DFT results

With LAK, we obtain for CaAlSb (space group I4/mmm) a N(E) within ~0.2 eV of E$_{F}$ of 0.422 states/eV per atom.